Calculated properties

We ran DFT (LDA) on Ti2GaSn (I-4m2) and found that its theoretical band gap is 0.00 eV.
When ZnPd2Hf (P6_3/mmc, No. 194) is calculated with HISS, the theoretical band gap is 0.00 eV.
We ran hybrid DFT (HSE06) on CsCl-type CoSi (Pm-3m) (+6.75% shear strain between [001] and [110]) and found that its theoretical band gap is 0.00 eV.
When CaZnOS (P63mc) is calculated with DSH, the theoretical band gap is 4.80 eV. In experiments on it, the band gap is 3.7 eV (hexagonal).
We ran hybrid DFT (HSE06) on CdMg2N2 (C2/m, No. 12) (in the unit cell of Mg2ZnN2) and found that its theoretical band gap is 1.79 eV.
We ran SCAN+rVV10 on MgRbP (P4/nmm, No. 129) and found that its theoretical band gap is 2.11 eV.
We ran hybrid DFT (HSE06) on SnGe3Si6 (Imm2, No. 44) (under biaxial strain of +1.5% in the (100) plane) and found that its theoretical band gap is 0.54 eV.
We ran r²SCAN+SOC on RuAgZnSn (F-43m) and found that its theoretical band gap is 0.00 eV.